DFT results

- C4H7K3O12P2 [P-1]: r²SCAN+rVV10 shifted to the HSE06 gap refractive index at long wavelengths 1.52, electronic permittivity 2.32, refractive index at 589 nm 1.53, birefringence at long wavelengths 0.094, birefringence at 589 nm 0.098, Abbe number 75
- AgCuSe [Cm]: r²SCAN shifted to the HSE06 gap refractive index at long wavelengths 3.19, electronic permittivity 10.2, refractive index at 589 nm 4.05, birefringence at long wavelengths 0.225, birefringence at 589 nm 0.756, onset of direct absorption at 1 per μm 1.05 eV